{"formula": "tetragonal PdInSb", "sg": "P42/mmc, tetragonal", "xc": "r²SCAN", "ρ [g/cm^3]": 8.35, "E_hull (compound itself excluded from the hull) [meV per atom]": 41, "atomization energy per atom [eV atom⁻¹]": 3.41, "total DOS at the Fermi energy [per eV per atom]": 0.32}
{"formula": "monoclinic Cs8Rb2AgCu4Nb4AsTe20", "sg": "C2, monoclinic", "xc": "r2SCAN+rVV10", "volume [Å³/atom]": 38.4}
{"formula": "orthorhombic Lu2AcS4", "sg": "Cmcm, orthorhombic", "xc": "r²SCAN", "ρ [g/cm^3]": 7.08, "E_hull (compound itself excluded from the hull) [meV per atom]": 9, "atomization energy per atom [eV atom⁻¹]": 5.77, "total DOS at the Fermi energy [per eV per atom]": 0.26}
{"formula": "orthorhombic ScClF2", "sg": "Cmcm, orthorhombic", "xc": "DD-RSH-CAM", "calculated DD-RSH-CAM band gap [eV]": 8.07}
{"formula": "tetragonal Pd16AlBi7", "sg": "P4/mmm, tetragonal", "xc": "r²SCAN", "magnetization M [μB/atom]": 0.00}
{"formula": "Co3Ni4Ga5", "sg": "P-3m1", "case": "neutral Co vacancy, Co-rich", "xc": "r²SCAN", "energy of formation [eV]": -0.17}
{"formula": "B1 CeC", "xc": "r²SCAN", "shear elastic modulus [GPa]": 42, "E [GPa]": 113}
{"formula": "orthorhombic KEuSi", "sg": "Cmcm, orthorhombic", "xc": "r2SCAN+rVV10", "volume [Å³/atom]": 38.0}
{"formula": "hexagonal BaPt5", "sg": "P6/mmm, hexagonal", "case": "(11-20) surface", "xc": "r²SCAN", "vacuum work function [eV]": 4.23}
{"formula": "orthorhombic Be3Ge2SiAs6", "sg": "Fdd2, orthorhombic", "xc": "r2SCAN+rVV10", "volume [Å³/atom]": 19.3}
{"formula": "orthorhombic NbW2B", "sg": "Cmcm, orthorhombic", "xc": "r²SCAN", "E_hull (compound itself excluded from the hull) [meV per atom]": 15, "total DOS at the Fermi energy [per eV per atom]": 0.27}
{"formula": "rhombohedral Sr3GeSe3S", "sg": "R3m, rhombohedral", "xc": "r2SCAN+rVV10", "shear elastic modulus [GPa]": 23, "E [GPa]": 59}